Calculated properties

At the r2SCAN on HSE06 geometries level, Fe on Al's site in α-Al2O3 (R-3c) (charge -2, spin 3/2, about C3 symmetry, nucleus: Al with 6 O at 1.89 to 1.93 Å, 2.77 Å from the atom with the most spin) (remark: the isotropic part lacks core polarization) shows an isotropic component of the aluminum-27 hyperfine interaction of -0.97 MHz and a ²⁷Al dipolar hyperfine coupling b (A_∥ = a_iso + 2b) of 0.90 MHz.

According to PBEsol on HSE06 geometries, substitutional As on the N site in wurtzite aluminum nitride (charge +1, spin 1/2, about C3v symmetry, nucleus: Al with 3 N at 1.85 to 1.88 Å and 1 As at 2.27 Å, 2.27 Å from the atom with the most spin, mean of 3 alike) (remark: the isotropic part lacks core polarization) has an isotropic component of the aluminum-27 hyperfine interaction of -7.86 MHz and a ²⁷Al dipolar hyperfine coupling b (A_∥ = a_iso + 2b) of 1.63 MHz.